crystal  case  functional  remark  result
freestanding ZrO2 membrane with (001) faces and 6 cation layers, derived from the tetragonal P42/nmc polymorph  orientation given for a 3.6 × 3.6 × 5.2 Å bulk cell, top and bottom each with 2 × (O exchanged for 2 F) per 26 Å²  r²SCAN on r²SCAN+rVV10 geometries  not checked against measurements; the bare film is only metastable; it may have no barrier to the lower form; only metastable  energy of the exchange reaction between the bare film and HF, evolving H2O, per O replaced by 2 F (negative if exothermic) -1.927 eV
freestanding Hf0.5Zr0.5O2 membrane with (100) faces and 8 cation layers, derived from the tetragonal P42/nmc polymorph  planes indexed in a 3.6 × 3.6 × 5.2 Å lattice, alternating hafnium and zirconium planes, oxygen adatoms bound as peroxide at 1 per 37 Å² on each face  r²SCAN+rVV10  not checked against measurements; the bare film is only metastable; it may have no barrier to the lower form; only metastable  adsorption energy per O atom as peroxide, relative to the bare film and O2 (negative if favorable) -0.037 eV; ionization potential change ΔI compared with the bare slab (bulk valence band top to vacuum level, both faces averaged) -0.22 eV